Task: estimate the r2SCAN-D4//PBE0-D3(BJ) result for the gas-phase reaction Li(dmae) → Li + dmae (dmae: 2-dimethylaminoethoxo) (remark: not checked against measurements).
Answer: bond dissociation enthalpy at 298 K 369.3 kJ/mol